Simulation summary

Formula & Space group & Case & Method & Volume [Å^3/atom] \\
\hline
PtPd3CoCu5 & Pmm2 & - & GGA-PBEsol & 12.7 \\
Mg2AgF5 & Cmcm & -1% biaxial strain in the (001) plane & r2SCAN+D4 & 12.1 \\
MgPdGa & I4mm & - & PET-OMat-S (machine-learned potential) & 16.4 \\
Co3Fe3Mn2Hf4 & C2/m & - & MACE-MPA-0 (machine-learned potential) & 14.1 \\
TiLa3O4Cl5 & Pnma & under biaxial strain of -2% in the (100) plane & PET-OMat-S (machine-learned potential) & 19.4 \\
Li2RaGeSe4 & I-42m & -1.6% uniaxial strain along [100] & HSE & 26.6 \\
ordered In0.875Al0.125Sb & Amm2 & -2% [010] uniaxial strain & r2SCAN0 & 33.3 \\
Pb3Ge2Sn & I-4m2 & under biaxial strain of -0.75% in the (001) plane & r²SCAN & 33.8 \\
Y3Se2S2 & C2/m & - & GGA-PBEsol & 25.9 \\
MgGeZnSe3 & P3m1 & - & PET-OMat-S (machine-learned potential) & 21.1 \\
Al8Pt4RhIr & P2/m & - & PET-OMat-S (machine-learned potential) & 15.4 \\
ordered ZnS0.75Te0.25 & Pm & - & PET-OMat-S (machine-learned potential) & 22.4 \\